{"formula": "ordered In₀.₄Ga₀.₂Al₀.₄N", "sg": "R3m, no. 160", "case": "+2.4% equibiaxial strain in (0001)", "xc": "PET-OMAD-S+D3(BJ) (machine-learned potential)", "energy relative to the unstrained cell [meV/atom]": 14.60, "mean in-plane stress, positive in tension [GPa]": 7.587}
{"formula": "B1 LiF", "case": "+1.6% uniaxial deformation along [001]", "xc": "DFT (PBEsol)", "energy relative to the unstrained cell [meV/atom]": 0.564, "uniaxial stress, positive in tension [GPa]": 1.508}
{"formula": "B₃N₂P", "sg": "Imm2, no. 44", "case": "shear strain of +4.5% between the [001] and [100] directions", "xc": "GFN1-xTB (tight binding)", "energy relative to the unstrained cell [meV/atom]": 12.90, "shear stress [GPa]": 11.76}
{"formula": "ordered ZnS₀.₅Se₀.₅", "sg": "P3m1, no. 156", "case": "+1.5% equibiaxial strain in (0001)", "xc": "PET-OMat-S (machine-learned potential)", "energy relative to the unstrained cell [meV/atom]": 3.891, "mean in-plane stress, positive in tension [GPa]": 1.850}
{"formula": "15R-ZnS", "case": "shear strain of +6.75% between the [112̄0] and [11̄00] directions", "xc": "PET-OMat-S+D3(BJ) (machine-learned potential)", "energy relative to the unstrained cell [meV/atom]": 8.963, "shear stress [GPa]": 2.173}
{"formula": "LaB₂C₂", "sg": "P4/mbm, no. 127", "case": "+1% equibiaxial strain in (001)", "xc": "PET-OMat-S (machine-learned potential)", "energy relative to the unstrained cell [meV/atom]": 3.928, "mean in-plane stress, positive in tension [GPa]": 5.310}
{"formula": "ordered ZnSe₀.₅S₀.₂₅Te₀.₂₅", "sg": "Pm, no. 6", "case": "-0.75% equibiaxial strain in (010)", "xc": "Stillinger-Weber (force field)", "energy relative to the unstrained cell [meV/atom]": 1.060, "mean in-plane stress, positive in tension [GPa]": -0.984}
{"formula": "ordered Ba₀.₅Sr₀.₅TiO₃", "sg": "Pm, no. 6", "case": "(001) in-plane biaxial strain of +2.4%, no out-of-plane cell relaxation", "xc": "DFT (PBE)", "energy relative to the unstrained cell [meV/atom]": 11.20, "mean in-plane stress, positive in tension [GPa]": 5.658}
{"formula": "Mo₂NbCN₂", "sg": "P6̄m2, no. 187", "case": "(112̄0) in-plane biaxial strain of +1%, no out-of-plane cell relaxation", "xc": "PET-OMat-S (machine-learned potential)", "energy relative to the unstrained cell [meV/atom]": 5.507, "mean in-plane stress, positive in tension [GPa]": 8.152}
{"formula": "WS₂", "sg": "P6₃/mmc, no. 194", "case": "+3% equibiaxial strain in (0001)", "xc": "GFN1-xTB (tight binding)", "energy relative to the unstrained cell [meV/atom]": 21.56, "mean in-plane stress, positive in tension [GPa]": 6.444}
{"formula": "2H-AlN", "case": "-1% equibiaxial strain in (0001)", "xc": "MACE-MPA-0 (machine-learned potential)", "energy relative to the unstrained cell [meV/atom]": 2.937, "mean in-plane stress, positive in tension [GPa]": -4.525}
{"formula": "ordered GeS₀.₂₅Se₀.₇₅", "sg": "P2₁, no. 4", "case": "uniaxial strain ∥ [010]: +2.4%, transverse dimensions constant", "xc": "rev-vdW-DF2", "energy relative to the unstrained cell [meV/atom]": 1.274, "uniaxial stress, positive in tension [GPa]": 0.857}
{"formula": "thortveitite-type In₂Ge₂O₇", "sg": "C2/m, no. 12", "case": "(010) in-plane biaxial strain of +3.6%, no out-of-plane cell relaxation", "xc": "DFT (PBE)", "energy relative to the unstrained cell [meV/atom]": 29.41, "mean in-plane stress, positive in tension [GPa]": 9.358}
{"formula": "AgLaOS", "sg": "P3m1, no. 156", "case": "(0001) in-plane biaxial strain of +1.6%, no out-of-plane cell relaxation", "xc": "PET-OMat-S (machine-learned potential)", "energy relative to the unstrained cell [meV/atom]": 7.588, "mean in-plane stress, positive in tension [GPa]": 3.290}
{"formula": "Ga₂InAs₂Sb", "sg": "Imm2, no. 44", "case": "+1% equibiaxial strain in (001)", "xc": "DFT (PBEsol)", "energy relative to the unstrained cell [meV/atom]": 1.394, "mean in-plane stress, positive in tension [GPa]": 0.842}
{"formula": "ordered In₀.₈Al₀.₂N", "sg": "C2/m, no. 12", "case": "+1% equibiaxial strain in (001)", "xc": "MACE-MPA-0+D3(BJ) (machine-learned potential)", "energy relative to the unstrained cell [meV/atom]": 2.621, "mean in-plane stress, positive in tension [GPa]": 3.484}
{"formula": "Sc₂CaSi₂O₈", "sg": "P3̄c1, no. 165", "case": "(0001) in-plane biaxial strain of -2.4%, no out-of-plane cell relaxation", "xc": "DFT (PBE)", "energy relative to the unstrained cell [meV/atom]": 10.88, "mean in-plane stress, positive in tension [GPa]": -4.952}
{"formula": "SnGeSeTe", "sg": "R3m", "case": "+3% uniaxial strain along [0001]", "xc": "MACE-MPA-0 (machine-learned potential)", "energy relative to the unstrained cell [meV/atom]": 1.230, "uniaxial stress, positive in tension [GPa]": 0.472}
{"formula": "Pd₂CaAs₂", "sg": "I4/mmm, no. 139", "case": "-3% equibiaxial strain in (001)", "xc": "PET-OMat-S (machine-learned potential)", "energy relative to the unstrained cell [meV/atom]": 11.49, "mean in-plane stress, positive in tension [GPa]": -3.095}
{"formula": "zincblende InP", "sg": "F4̄3m, no. 216", "case": "-1.5% equibiaxial strain in (001)", "xc": "DFT (PBEsol)", "energy relative to the unstrained cell [meV/atom]": 3.626, "mean in-plane stress, positive in tension [GPa]": -1.412}
{"formula": "KHAs₂O₆", "sg": "P2₁/c, no. 14", "case": "(100) in-plane biaxial strain of +3.6%, no out-of-plane cell relaxation", "xc": "DFT (PBE)", "energy relative to the unstrained cell [meV/atom]": 8.157, "mean in-plane stress, positive in tension [GPa]": 2.174}
{"formula": "TaCsS₃", "sg": "P6₃mc, no. 186", "case": "-1% equibiaxial strain in (0001)", "xc": "DFT (r2SCAN)", "energy relative to the unstrained cell [meV/atom]": 0.933, "mean in-plane stress, positive in tension [GPa]": -0.447}
{"formula": "WSe2", "case": "sheet, +6% uniaxial strain in its plane, at right angles to a shortest lattice vector, other dimensions held", "xc": "PET-OMAD-S (machine-learned potential)", "energy relative to the unstrained cell [meV/atom]": 39.17, "uniaxial stress, positive in tension [N/m]": 6.081}
{"formula": "Zn2SnGeN4", "sg": "Pc", "case": "-1% biaxial strain in the (010) plane", "xc": "PET-OMat-S (machine-learned potential)", "energy relative to the unstrained cell [meV/atom]": 2.302, "mean in-plane stress, positive in tension [GPa]": -2.855}